beta-Ge3N4 (space group P63/m), (0001) surface, 6.2 Å film; PBE; γ_surf: 1.86 J m⁻²